| formula | symmetry | system | theory | remark | result |
|---|---|---|---|---|---|
| ZrSiO$_{4}$ | I4$_{1}$/amd, #141 | $\mathrm{Sr_{Zr}}$, each chemical potential set to the energy per atom of the pure element | HSE06 | a hybrid suits this metal reservoir poorly; not checked against measurements | formation energy with Fermi level in mid gap 4.60 eV; most stable charge with Fermi level in mid gap -2 e; formation energy with Fermi level at valence band top (charge 0) 9.31 eV; formation energy with Fermi level at valence band top (charge -2) 11.06 eV |
| rutile GeO$_{2}$ | P4$_{2}$/mnm, #136 | $\mathrm{Mn_{i}}$, each chemical potential set to the energy per atom of the pure element | HSE06 | a lower state may be missing; a hybrid suits this metal reservoir poorly; not checked against measurements | formation energy with Fermi level in mid gap 0.57 eV; most stable charge with Fermi level in mid gap 3 e; formation energy with Fermi level at valence band top (charge +4) -5.56 eV; formation energy with Fermi level at valence band top (charge +3) -5.09 eV; formation energy with Fermi level at valence band top (charge +2) -2.80 eV; formation energy with Fermi level at valence band top (charge +1) 0.22 eV |